1. InAl4AsPSb3 [P1, triclinic], P1 ordering, 60% unlike pairs: PET-OMAD-S+D3(BJ) (machine-learned potential) cell volume per atom 25.8 A^3/atom
2. GaAl3P4 [Pmm2], +1.5% biaxial strain in the (100) plane, other dimensions held: GGA-PBEsol total (electronic + ionic) dielectric constant 11.3
3. CuPN2 [I-42d], -0.8% uniaxial strain along [001]: WC CBM effective mass 0.40 m₀
4. Ru5Al2In [Cmmm, orthorhombic]: PBEsol+DMFT highest long-lived on-site d-electron moment in the paramagnetic (PM) phase 1.314 μB, largest unscreened (instantaneous) d-shell local moment 1.941 μB